PBEsol (partly with r2SCAN force constants) + T-matrix and Boltzmann transport run on rhombohedral ZnInGaO₄ (R3m, #160), oxygen vacancies, ordered model, O site with 3 Ga and 1 Zn neighbors, q = +2, defect density 1e20 cm⁻³, without phonon-carrier scattering, isotropic average (remark: the same calculation in r2SCAN missed its lab check on dopants that give free carriers; the defect's scattering is probably a little low; the change in the bonds probably reaches beyond the atoms calculated; the real, disordered material conducts heat much less well; probably a little high, from the phonon mesh; a lower structure may have been missed; this charge state may not be the stable one) finished: reduction in lattice thermal conductivity at 300 K = 20 %, increase in thermal resistivity at 300 K = 11 m K/kW